Ta(NtBu)(NEt2)3 adsorbed on bare TiN(100) (adsorbed without dissociation, 0.56/nm²) was studied in r²SCAN+rVV10, where its adsorbate net charge from Bader analysis equals -0.32 e and its adsorption-induced work function change equals -0.47 eV.